Computed values

aqueous Mo-O scission with the HF/H<sub>3</sub>O⁺ pair as the etchant (MoO<sub>2</sub>(OH)-OMoO<sub>2</sub>OH cluster for MoO<sub>3</sub>), route starting with metal binding of the new group, in 1 M pre-associated etchant with 3 extra explicit solvent waters; ωB97M-V/SMD//B3LYP-D4 (remark: this method missed its lab check; includes the metal's uptake of water; the metal may hold too few waters; forms with a further bridge, which can be much lower, were left out); reactant-complex free energy at 25 °C, referenced to the free reactants: 15.3 kJ mol⁻¹; Gibbs free energy of the first transition state (Mo-F bond formation) relative to the separated reactants at 25 °C: 15.8 kJ mol⁻¹; Gibbs free energy of the first intermediate (bond intact, new non-water ligand on the metal) relative to the separated reactants at 25 °C: -22.9 kJ mol⁻¹; relative Gibbs energy ΔG of INT2 (bond uncleaved, incoming non-water group bound to the metal, 25 °C, separated reactants as zero): -0.6 kJ mol⁻¹; relative Gibbs energy of the post-reaction complex (25 °C, separated reactants as zero): -8.7 kJ mol⁻¹
a-Ga-Zn-O (cation ratio Ga:Zn = 1:2), Zn atom (bonded to 5 O at 1.98 to 2.26 Å), quenched structure 4, no defects; LAK on r2SCAN geometries (remark: such values missed their lab check; a learned potential made the glass); ⁶⁷Zn quadrupole coupling C_Q (eQV_zz/h): 10.7 MHz
nitrogen in-diffusion at the Mo/Si-terminated tetragonal MoSi<sub>2</sub>(110) surface, most weakly bound atom of a 9.3 atoms/nm² N adlayer (5 per cell), the rest remaining adsorbed, from its most stable subsurface site within 2.15 Å of the surface to its most stable site at a depth of 2.15–4.3 Å; r2SCAN+rVV10 on rescaled rev-vdW-DF2 geometries (remark: not checked against measurements; the layer reconstructs the surface, and other reconstructions may be lower; a whole plane shifted sideways, so it may depend on the slab's size); overall activation energy (no ZPE): 4.01 eV
α-quartz SiO2 in P3221, N on O's site next to S on O's site, in its lowest form at each charge; DD-r2SCAN (remark: the supercell may bias an open shell's anisotropy; not checked against measurements); minimum principal component of the elastic dipole tensor for q = 0 (positive = expansive): 1.8 eV; middle principal value of the elastic dipole tensor P<sub>ij</sub> at q = 0 (positive = expands the crystal): 3.6 eV; elastic dipole tensor, max. principal value (q = 0, > 0 for expansion): 9.6 eV
nitrogen-doped polar orthorhombic Hf<sub>0.5</sub>Zr<sub>0.5</sub>O<sub>2</sub> (space group Pca2_1), N on 3.12% of anion sites, compensating V_O on 1.56% of O sites, (111) film, in-plane biaxial strain -2%, a single quasi-random Hf<sub>16</sub>Zr<sub>16</sub>O<sub>61</sub>N<sub>2</sub> configuration; r2SCAN+rVV10; effective coordination number (ECN) of Hf: 6.7; mean bond length around Hf: 2.120 Å; effective coordination number (ECN) of Zr: 6.7; mean bond length around Zr: 2.131 Å; effective coordination number (ECN) of O: 3.4; mean bond length around O: 2.125 Å
SiH3SiHSiH3 adsorbed on Si-terminated CoSi2(111) precovered with 5.4 Co per nm², 1.12 nm² cell; rev-vdW-DF2 (remark: an adsorbed state may be short-lived); Bader net charge Q<sub>ads</sub>: 0.27 e; work function change upon adsorption, ΔΦ: -0.33 eV; highest-frequency harmonic mode of the adsorbate: 2171 cm⁻¹
tetragonal SrTiO<sub>3</sub>(001) with SrO termination, initially bare, after exchange of 0.8 O/nm², each for 2 F, in-plane supercell area: 1.21 nm2; r2SCAN+rVV10 (remark: from a provisional projection); mean ICOHP in the starting surface of the titanium–oxygen back bonds that remain intact, surface Ti subsequently bonded to 1 added F: -4.44 eV; final-state average ICOHP of the unbroken back bonds to O of surface Ti atoms having 1 added F neighbours: -5.07 eV
hydroxylated m-HfO<sub>2</sub>(-111) surface with terminal OH, bridging OH and H<sub>2</sub>O coverages of 2.3, 2.3 and 2.3 nm⁻², C atom (in C4F5; bonded to 2 F and C) of reacted hexafluorobutadiene (split into F (on Hf) and C4F5 (on O)), θ = 0.76 nm⁻²; PBEsol ΔSCF on r2SCAN+rVV10 geometries (remark: its lab check passed, but had no case like this; other products may be lower; less sure, as electrons probably drifted into a level that the hole pulls down); C 1s BE (vs. E<sub>vac</sub> of the adsorbate-free surface, one-point calibration to experiment): 293.90 eV
4H-SiC, Ga<sub>Si</sub>-C<sub>i</sub>, 4H polytype, charge 0, spin 1/2, on the quasi-cubic site of Si, about Cs symmetry, nucleus: C with 4 Si at 1.86 to 1.90 Å, 3.02 Å from the atom with the most spin, mean of 2 alike; HSE06; principal ¹³C hyperfine coupling constant of smallest magnitude: 9.46 MHz; ¹³C hyperfine tensor eigenvalue with the second-largest absolute value: 9.55 MHz; ¹³C hyperfine principal value A<sub>zz</sub> (largest in magnitude): 15.2 MHz; core contribution to A<sub>iso</sub>(¹³C): -1.57 MHz
P42/nmc-phase ZrO<sub>2</sub> whose cation sites are 3.12% Y and whose anion sites are 1.56% H, no applied stress, one SQS realization with cell contents Zr<sub>31</sub>YO<sub>63</sub>H; HSE06 (remark: not checked against measurements); mean electronic dielectric constant: 4.72
cubic Al in Fm-3m, titanium atoms randomly occupying aluminum lattice sites, 2.9 for every 100 atomic sites of the perfect crystal; r2SCAN on PBEsol geometries; N(E<sub>F</sub>): 0.41 states/(eV atom)
a-Ga-Zn-O (cation ratio Ga:Zn = 2:1), Ga atom (bonded to 5 O; 4.00 Å from the defect) at an O vacancy holding one H (charge +1; as H on metal; the missing O was bonded to 3 Ga; nearest metals Ga at 1.6 Å, Ga at 2.7 Å, Ga at 3.2 Å, Ga at 3.4 Å and Zn at 3.4 Å); r2SCAN (remark: not checked against measurements; a learned potential made the glass; without the cell's charged background, about 0.2 eV higher per unit of positive charge; with the core hole its sign may differ); initial-state Ga 1s core-level binding energy shift relative to the Ga average in the defect-free film: -0.28 eV; initial-state contribution to the Ga 1s binding energy shift, referenced to the same atom with no defect present: 0.09 eV
clean Ru(0001) surface, band of the bend of CH bonded to two C, Pt and Ru (mixed with the C-C stretch of CH bonded to two C, Pt and Ru; C-C stretch of CH2 bonded to C and Ru; the 4th highest in wavenumber of 8 such; one mode per cell) at the reacting site after the step Pt(MeCp)Me3 → C9H15Pt* + H* (Pt(MeCp)Me3 dissociates at a C-H bond of the ring's methyl), slab model with a cell area of 1.0 nm²; PBEsol (remark: such values missed their lab check in r2SCAN+rVV10; the product may have lower forms); harmonic vibrational frequency: 1147 cm⁻¹
non-crystalline HfOF<sub>2</sub>, reaction Hf* + 4 F* + H2(g) → Hf vacancy + HfHF3(g) + HF(g) at a top Hf atom (originally bonded to 6 F), in-plane supercell area: 1.39 nm2; RPBE//r2SCAN+rVV10 (remark: r2SCAN+rVV10 missed its lab check on which materials etch; one site of one small amorphous model); overall reaction energy per atom removed: 2.75 eV
antimony atom replacing selenium in a free-standing 1T-SnSe<sub>2</sub> monolayer; r2SCAN+rVV10+SOC (remark: depends on the cell's size; such values missed their lab check); (0/-1) thermodynamic transition level above the valence band edge: 1.02 eV; (0/-1) thermodynamic transition level below the conduction band edge: 0.05 eV; vacuum-referenced (0/-1) charge transition level: -5.27 eV
amorphous 1:3:2 indium-gallium-zinc oxide, O atom (bonded to 1 In, 1 Ga and 1 Zn at 1.82 to 2.08 Å), quenched structure 8, no defects; r2SCAN with semicore states (remark: such values missed their lab check; a learned potential made the glass); NQCC C_Q for ¹⁷O: 4.36 MHz
a-In-Ga-O (cation ratio In:Ga = 1:5), O atom (of a hydroxyl; neighbours Ga at 1.96 Å (which has 5 O), Ga at 2.20 Å (6 O), In at 2.34 Å (4 O); H at 0.970 Å; 0.97 Å from the defect) at interstitial H (charge -1; as a hydroxyl; nearest metals Ga at 2.3 Å, Ga at 2.7 Å, Ga at 2.7 Å, Ga at 2.7 Å and In at 2.8 Å); HSE06 on r2SCAN geometries (remark: such values missed their lab check; a learned potential made the glass; metals trap two of the electrons, and in HSE06 such forms are almost never as stable as charge +1; includes a lasting rearrangement of the glass; the sign means little, as η is near 1); NQCC C_Q for ¹⁷O: -5.87 MHz; EFG tensor asymmetry: 0.93
GaN, Sr<sub>Ga</sub> defect, charge +1, spin 1, about Cs symmetry, nucleus: Sr with 5 N at 2.30 to 3.00 Å, part of the defect, 2.34 Å from the atom with the most spin; DD-PBE0 on HSE06 geometries; spin density integrated over the atom's Voronoi cell: 0.092 electrons
H<sub>2</sub>* → 2 H* on the (110) facet of IrAl, Al/Ir-terminated and precovered with 4.9 I per nm², periodic surface cell of 1.02 square nanometres; r2SCAN+rVV10//rev-vdW-DF2 (remark: the same calculation in rev-vdW-DF2 missed its lab check on clean surfaces' barriers; it may split as it lands); barrier height from the adsorbed reactant to the transition state: 1.03 eV
the reaction Al(Me-amd)(C2H5)2* → Al(C2H5)2* + Me-amd* on Al/Cu-terminated η2-CuAl(001) (axes b < c < a), Me-amd: N,N'-dimethylacetamidinate; RPBE//rev-vdW-DF2; barrier height from the adsorbed reactant to the transition state: 0.25 eV; saddle-point energy with respect to the gaseous reactant: 0.31 eV
amorphous In-Ga-Zn oxide (In:Ga:Zn = 1:2:1), In atom (bonded to 5 O at 2.06 to 2.24 Å), defect-free, quenched sample 5; LAK on r2SCAN geometries (remark: such values missed their lab check, which had only other elements; a learned potential made the glass); ¹¹⁵In NMR quadrupolar coupling parameter C_Q: -245 MHz
o-ZrO<sub>2</sub> (Pca2₁, polar) with 3.12% of O sites vacant and uncompensated, (001) film at -2% biaxial strain (Zr<sub>32</sub>O<sub>62</sub> cell), homogeneous polar-to-reversed-polar path via tetragonal symmetry; PBEsol (remark: not checked against measurements); ferroelectric switching barrier: 42.7 meV per formula unit; relative energy of the reversed state (initial state = 0, dopants not redistributed): 0.2 meV per formula unit; P<sub>s</sub> along c (ΔP/2): 62.5 μC/cm²
first transition state in the aqueous cleavage of the Si-Si bond of SiF3-SiH3 (a cluster model of silicon) by water (helped by NH3), 3 further explicit waters, etchant at 1 mol/L, associative path; at this point: Si-O forms and 2 H transfers; ωB97M-V/SMD//B3LYP-D4; WBI of the Si–Si bond to the leaving group: 0.93; q<sub>IAO</sub>(central Si): 1.65 e; net atomic charge of the leaving Si from IAO population analysis: 0.34 e; Wiberg bond order (WBO) of the forming silicon–oxygen bond: 0.22
a-Ga-Zn-O (cation ratio Ga:Zn = 1:1), O atom (bonded to 1 Ga and 3 Zn; 2.92 Å from the defect) at interstitial H (charge -1; as a hydroxyl; nearest metals Zn at 2.2 Å, Zn at 2.5 Å, Ga at 2.7 Å, Ga at 2.8 Å and Ga at 3.0 Å); LAK on r2SCAN geometries (remark: such values missed their lab check; a learned potential made the glass; metals trap two of the electrons); NQCC C_Q for ¹⁷O: 2.83 MHz
orthorhombic RhSi in Pnma, W in solid solution, Δμ<sub>i</sub> ≤ 0 and vacancy E<sub>f</sub> ≥ 0 as the only bounds on the rich limits, no limits from other compounds; RPBE on r2SCAN geometries (remark: the same calculation in r2SCAN missed its lab check; this route is in doubt); equilibrium activation energy Q for diffusion via Rh vacancies in the Rh-rich limit, measured from its lowest-energy site: 5.54 eV; equilibrium activation energy Q for diffusion via Rh vacancies in the Si-rich limit, measured from its lowest-energy site: 3.43 eV
a free-standing (001) film of 3 cation layers cut from polar orthorhombic (Pca21) ZrO2, polar axis c, 1×2 cell, with 1 × (O²⁻ added on the positive face and O²⁻ taken off on the negative face) per 53 Å² cell; HSE06 on r2SCAN+rVV10 geometries (remark: not checked against measurements; the bare film is only metastable; it may have no barrier to the lower form; only metastable); energy of the modified slab minus that of the bare slab, per pair of charges added to the faces: -2.087 eV; IP − IP_bare (each from the bulk valence band edge and averaged over both faces): 0.60 eV
Sr-doped monoclinic HfO<sub>2</sub> (P21/c) with Sr on 3.12% of cation sites and charge-compensating vacancies on 1.56% of O sites, epitaxially strained to the (001) plane of the polar phase at +2% biaxial strain, in its own lowest-energy orientation, single Hf<sub>31</sub>SrO<sub>63</sub> SQS; r2SCAN (remark: not checked against measurements); energy relative to the polar orthorhombic Pca2_1 film: -78.1 meV per formula unit
V_O defect in the interface region of a-La<sub>2</sub>O<sub>3</sub> on a-SiO<sub>2</sub>, site in the amorphous La<sub>2</sub>O<sub>3</sub> film, 4.0 Å off interface 2, CN = 4 (La); HSE06 (remark: one site in one model); M<sub>tot</sub> (spin) for charge state 0: 0.00 Bohr magnetons; shortest distance between La atoms on opposite sides of the vacancy, charge state 0: 3.77 Å
cubic ordered Mg<sub>0.75</sub>Cd<sub>0.25</sub>Te in P-43m, F<sub>i</sub> defect, ordered compound, μ<sub>i</sub> set to the pure elements; rev-vdW-DF2 with HSE06 band edges (remark: a lower state may be missing; not checked against measurements); formation energy for E<sub>F</sub> in the middle of the band gap: -3.74 eV; stable charge state q at midgap E<sub>F</sub>: -1 e
amorphous 3:2:1 indium-gallium-zinc oxide, O atom (bonded to 2 Ga and 1 Zn; 3.80 Å from the defect) at interstitial H (charge +1; as a hydroxyl; nearest metals In at 2.6 Å, In at 2.6 Å, Ga at 2.6 Å, Ga at 2.7 Å and In at 3.0 Å); LAK on r2SCAN geometries (remark: such values missed their lab check; a learned potential made the glass); NQCC C_Q for ¹⁷O: 4.51 MHz
clean Pd(111) surface, C atom (in C6H14NSi; bonded to H, N and 2 C; one of 2 alike) of reacted SiH3(NiPr2) (split into C6H14NSi (on Pd) and 3 × H (on Pd)), θ = 0.95 nm⁻²; r2SCAN on r2SCAN+rVV10 geometries (remark: other products may be lower; the hole is probably overscreened in this small cell; a charge-transfer final state, so the main line may lie higher); Bader charge on core-ionised C, counting the hole's positive charge: -0.72 e; Bader electron gain ΔN of the adsorbate in response to core ionization (overestimates the transferred charge): 0.54
bare α-Al2O3(1-102), O atom (bonded to H and C, and to Al of the surface; donating an H bond to O) of intact adsorbed EtOH, coverage 0.82 per nm²; r2SCAN+rVV10; length of the O–H bond: 1.03 Å; length of the O–C bond: 1.44 Å; d(O–Al_surf): 1.91 Å; donated H-bond length (H···O): 1.59 Å; z coordinate relative to the highest non-hydrogen atom of the slab without adsorbate: 1.4 Å